DFT results

| formula | symmetry | case | method | remark | result |
|---|---|---|---|---|---|
| monoclinic sodium hydroxide | P2₁/m, no. 11 | - | r2SCAN+rVV10 | has imaginary modes | maximum imaginary frequency in the phonon spectrum (given as negative) -176 cm⁻¹; frequency of the highest phonon mode 3780 cm⁻¹; highest long-wavelength LO phonon frequency ωLO 3780 cm⁻¹ |
| tetragonal Ba₂AgCuS₂F₂ | P-4m2, no. 115 | CB electrons | r2SCAN+SOC | - | Seebeck coefficient S at T = 300 K and doping concentration 1e+18 cm⁻³ -379 μV/K; Seebeck coefficient S at T = 300 K and doping concentration 1e+19 cm⁻³ -191 μV/K; Seebeck coefficient S at T = 300 K and doping concentration 1e+20 cm⁻³ -59 μV/K |
| Sn2SiS4 | P21/c | - | HSE06 | - | ε∞ 7.05; RI 2.65; refractive index anisotropy (Δn) 0.167; sub-gap reflectivity R 0.205; electronic contribution to the polarizability 27.3 Å³ per formula unit |
| monoclinic Tl₂Sn₂S₃ | C2/c, no. 15 | - | r2SCAN+rVV10 | - | first-neighbor distance r(Sn–S) 2.53 angstrom; first-neighbor distance r(Tl–S) 2.95 angstrom |